{"compound": "NiCo4Si10", "space_group": "Immm, no. 71", "system": "+1.6% (001) biaxial strain", "method": "AM05", "near-Fermi-level density of states (DOS, window half-width ≈ 0.4 eV) [states/eV per atom]": 0.299}